First-principles data

crystal	symmetry	theory	result
CsRbHgBr4	P21/m	r²SCAN+rVV10	5p-projected electron count per Cs site in the occupied bands 6.0; occupied Cs 5p band centre relative to the VBM -6.93 eV; 4p-projected electron count per Rb site in the occupied bands 6.0; occupied Rb 4p band centre relative to the VBM -9.48 eV; 5d-projected electron count per Hg site in the occupied bands 10; occupied Hg 5d band centre relative to the VBM -5.69 eV
La2Pt4AgGa3	P-4m2	r2SCAN	reflectance trough wavelength 440 nm; reflectance at the dip minimum 40 %
Cs3K2AuBi2	R-3m	r²SCAN+rVV10	5p-projected electron count per Cs site in the occupied bands 6.0; occupied Cs 5p band centre relative to the VBM -9.97 eV; 3p-projected electron count per K site in the occupied bands 6.0; occupied K 3p band centre relative to the VBM -15.06 eV; 5d-projected electron count per Au site in the occupied bands 9.8; occupied Au 5d band centre relative to the VBM -3.67 eV
PrZn3	Pnma	r2SCAN	ε2^inter(3 eV) 16; ε2^inter(5 eV) 6.7